Simulation summary

r2SCAN+rVV10 gives the YKTe4(001) surface (P4/nbm, tetragonal) a surface energy of 0.4 J/m².

r2SCAN meta-GGA gives Ga3Fe2N5 (Cmc21, orthorhombic) (temperature: 300) a share of the heat-carrying phonons' scattering that is by four-phonon collisions at 300 K by the Boltzmann equation in r2SCAN of 14.3 % and a free path beyond which half of the heat is carried at 300 K by the Boltzmann equation in r2SCAN of 229.7 nm.

HSE06 hybrid DFT gives BiSbS3 (R3m, rhombohedral) a calculated band gap of 1.0 eV.

r2SCAN+rVV10 gives PtTe (P63/mmc) a density of 12.39 g/cm³, an energy above competing phases of 184 meV/atom, a cohesive energy of 4.50 eV/atom and a states at Fermi level of 0.56 per eV per atom.

r2SCAN meta-GGA predicts that the (20-25) surface of ilmenite FeTiO3 (R-3) has a surface energy of 1.0 J/m².

r2SCAN meta-GGA predicts that Zr2NTe2 (P-3m1, trigonal) has a volume of 22 Å³ per atom.

r2SCAN+U gives V7InO18 (R32, rhombohedral) a shear modulus of 23 GPa and a Young's modulus of 58 GPa.

r2SCAN meta-GGA predicts that HgK2 (Cmcm, orthorhombic) has a volume of 54 Å³ per atom.

r2SCAN meta-GGA predicts that Zn3Co20B6 (Fm-3m, cubic) has a volume of 10 Å³ per atom.

r2SCAN meta-GGA gives CuNiSi4 (P4/mmm, tetragonal) a volume of 14 Å³ per atom.

r2SCAN meta-GGA predicts that InGa3As4 (Pmn21) has a shear modulus of 41 GPa and a Young's modulus of 103 GPa.

r2SCAN meta-GGA predicts that the (011) surface of ScIrS3 (Pnma) (remark: perhaps lowered by a distortion) has a surface energy of 0.8 J/m².

r2SCAN+rVV10 predicts that Bi2Sb2TeSe5S2 (Cm, monoclinic) has a shear modulus of 13 GPa and a Young's modulus of 34 GPa.

r2SCAN meta-GGA gives GaCu2MgLi3Si (P-4m2, tetragonal) a density of 4.21 g/cm³, an energy above competing phases of 23 meV/atom, a cohesive energy of 2.98 eV/atom and a states at Fermi level of 0.22 per eV per atom.

r2SCAN meta-GGA gives Mg3TeO6 (Ia-3) a shear modulus of 87 GPa and a Young's modulus of 218 GPa.

HSE06 hybrid DFT gives In3AlN4 (I-42m) a calculated least direct gap of 1.51 eV.